Calculated properties

r2SCAN on HSE06 geometries run on IGZO (#10), Ir on the Ga site (IrGa), Ga and Zn ordered in rows, charge +3, spin 1/2, about Cs symmetry, nucleus: In with 6 O at 2.15 to 2.23 Å, 4.87 Å from the atom with the most spin (remark: the isotropic part lacks core polarization) finished: A_iso(¹¹⁵In) = -15.0 MHz, axial component of the ¹¹⁵In hyperfine tensor, (A∥ − a_iso)/2 = -0.24 MHz
PBEsol on HSE06 geometries run on bixbyite In2O3 (Ia-3), Ge on In's site next to N on O's site, charge +3, spin 1/2, on the In site with 6 O at a mean 2.19 Å, about C1 symmetry, nucleus: In with 5 O at 2.09 to 2.17 Å, 3.03 Å from the atom with the most spin (remark: the isotropic part lacks core polarization) finished: A_iso(¹¹⁵In) = -10.4 MHz, axial component of the ¹¹⁵In hyperfine tensor, (A∥ − a_iso)/2 = 2.23 MHz
DD-PBE0 on HSE06 geometries run on cubic indium(III) phosphide (#216), P vacancy defect (VP), charge +2, spin 1/2, about C3v symmetry, nucleus: In with 4 P at 2.55 to 2.59 Å, 3.99 Å from the atom with the most spin, mean of 3 alike (remark: this charge is never the stable one; the isotropic part lacks core polarization) finished: A_iso(¹¹⁵In) = 17.2 MHz, axial component of the ¹¹⁵In hyperfine tensor, (A∥ − a_iso)/2 = 2.03 MHz